ωB97X-D3(BJ) predicts that gaseous TiO(OH)⁺ (singlet, cation of: hydroxooxotitanium) has a Hirshfeld atomic charge of Ti of 1.28 e, a Hirshfeld charge on the terminal O atom bonded to the central Ti of -0.26 e and a Hirshfeld partial charge of the OH fragment of -0.03 e.
ωB97X-D3(BJ) gives gaseous TiF3 (name: titanium trifluoride) a Hirshfeld atomic charge of Ti of 0.78 e, a Hirshfeld charge on each F atom of -0.26 e, a spin population (Hirshfeld) of the titanium atom of 0.99 and a Hirshfeld ρ_s per F atom of 0.00.
ωB97X-D3(BJ) predicts that gaseous Ti(OEt)4 (name: tetraethoxotitanium) has a Hirshfeld atomic charge of Ti of 0.62 e, a least positive Hirshfeld charge on one ethoxo ligand of -0.16 e and a most positive Hirshfeld charge on one ethoxo ligand of -0.15 e.
ωB97X-D3(BJ) gives gaseous TiF(NH2)⁻ (doublet, anion of: amidofluorotitanium) a Hirshfeld atomic charge of Ti of -0.29 e, a Hirshfeld atomic charge of F of -0.37 e, a Hirshfeld charge on the NH2 ligand of -0.34 e, a spin population (Hirshfeld) of the titanium atom of 1.02, a spin population (Hirshfeld) of the fluorine atom of 0.00 and a sum of Hirshfeld atomic spin populations over the amido ligand of -0.02.
ωB97X-D3(BJ) predicts that gaseous TiOCl2 (name: dichlorooxotitanium) has a Hirshfeld atomic charge of Ti of 0.73 e, a Hirshfeld atomic charge of O of -0.34 e and a Hirshfeld charge on each Cl atom of -0.19 e.
ωB97X-D3(BJ) predicts that gaseous Ti(CF3)Cl3⁻ (doublet, anion of: trichloro(trifluoromethyl)titanium) has a Hirshfeld atomic charge of Ti of 0.28 e, a sum of Hirshfeld atomic charges over the CF3 group of -0.39 e, an algebraically smallest Hirshfeld charge of an individual chlorine atom of -0.31 e, a max. Hirshfeld charge on one Cl atom of -0.28 e, a spin population (Hirshfeld) of the titanium atom of 0.90 and a Hirshfeld α − β electron population of the CF₃ ligand of 0.02.
ωB97X-D3(BJ) gives gaseous TiCpCl2⁻ (triplet, anion of: dichloro(cyclopentadienyl)titanium) a Hirshfeld atomic charge of Ti of 0.16 e, a charge on the Cp moiety from Hirshfeld population analysis of -0.33 e, a Hirshfeld charge on each Cl atom of -0.41 e, a spin population (Hirshfeld) of the titanium atom of 1.72, a Hirshfeld spin density on the cyclopentadienyl ligand of 0.18 and a Hirshfeld ρ_s per Cl atom of 0.05.
ωB97X-D3(BJ) gives gaseous TiCl(NH2)3 (name: triamidochlorotitanium) a Hirshfeld atomic charge of Ti of 0.54 e, a Hirshfeld atomic charge of Cl of -0.24 e and a Hirshfeld charge per amido ligand of -0.10 e.
ωB97X-D3(BJ) gives gaseous Ti(vinyl)(OMe)3⁻ (doublet, anion of: trimethoxo(vinyl)titanium) a Hirshfeld atomic charge of Ti of 0.47 e, a Hirshfeld partial charge on the CH=CH2 group of -0.42 e, a minimum Hirshfeld fragment charge q(OMe) of one methoxo ligand of -0.38 e, a most positive Hirshfeld partial charge on a single methoxide ligand of -0.34 e, a spin population (Hirshfeld) of the titanium atom of 0.86 and a Hirshfeld α − β electron population of the CH=CH₂ ligand of 0.08.
ωB97X-D3(BJ) predicts that gaseous Ti(OMe) (name: methoxotitanium) (remark: a ground state's spin is unsure) has a Hirshfeld atomic charge of Ti of 0.26 e, a sum of Hirshfeld atomic charges over the OCH3 ligand of -0.26 e, a spin population (Hirshfeld) of the titanium atom of 2.96 and an OCH3 group spin population (Hirshfeld) of 0.04.
ωB97X-D3(BJ) predicts that gaseous TiCl3(O2CH)⁻ (doublet, anion of: trichloro(formato)titanium) has a Hirshfeld atomic charge of Ti of 0.32 e, an algebraically smallest Hirshfeld charge of an individual chlorine atom of -0.34 e, a max. Hirshfeld charge on one Cl atom of -0.32 e, a Hirshfeld charge on the formato ligand of -0.34 e, a spin population (Hirshfeld) of the titanium atom of 0.90 and a lowest Hirshfeld spin population on a single Cl atom of 0.02.
ωB97X-D3(BJ) gives gaseous TiF4(PH3) (name: tetrafluoro(phosphine)titanium) a Hirshfeld atomic charge of Ti of 0.68 e, a Hirshfeld charge on each F atom of -0.23 e and a phosphine ligand charge (Hirshfeld) of 0.23 e.
ωB97X-D3(BJ) gives gaseous TiCp(NMe2)3 (name: (cyclopentadienyl)tris(dimethylamido)titanium) a Hirshfeld atomic charge of Ti of 0.44 e, a charge on the Cp moiety from Hirshfeld population analysis of -0.03 e, a min. Hirshfeld charge, single NMe2 ligand of -0.15 e and a highest sum of Hirshfeld atomic charges within one dimethylamido ligand of -0.12 e.
ωB97X-D3(BJ) gives gaseous TiCl4(NMe3)⁺ (doublet, in loosely held pieces, cation of: tetrachloro(trimethylamine)titanium) a Hirshfeld atomic charge of Ti of 0.43 e, an algebraically smallest Hirshfeld charge of an individual chlorine atom of -0.10 e, a max. Hirshfeld charge on one Cl atom of -0.03 e, a spin population (Hirshfeld) of the titanium atom of 0.00 and a Hirshfeld ρ_s per Cl atom of 0.00.
ωB97X-D3(BJ) predicts that gaseous TiF4(PMe3)⁻ (doublet, anion of: tetrafluoro(trimethylphosphine)titanium) has a Hirshfeld atomic charge of Ti of 0.35 e, an algebraically smallest Hirshfeld charge of an individual fluorine atom of -0.39 e, a max. Hirshfeld charge on one F atom of -0.35 e, a Hirshfeld charge on the trimethylphosphine ligand of 0.10 e, a spin population (Hirshfeld) of the titanium atom of 0.89 and a lowest Hirshfeld spin population on a single F atom of 0.01.
ωB97X-D3(BJ) predicts that gaseous Ti(OtBu)2 (name: bis(tert-butoxo)titanium) has a Hirshfeld atomic charge of Ti of 0.45 e, a Hirshfeld charge on each tert-butoxo ligand of -0.22 e, a spin population (Hirshfeld) of the titanium atom of 1.95 and a Hirshfeld spin population on each tert-butoxo ligand of 0.03.